Computed values

crystal  space group  case  method  BSE-calculated cross-section σ at the first peak of the sulfur K-edge NEXAFS spectrum [Mb]
(CF<sub>4</sub>)(SF<sub>4</sub>)  Cmc2<sub>1</sub>  element: S  the Bethe-Salpeter equation for an X-ray absorption spectrum (on r²SCAN's bands)  0.68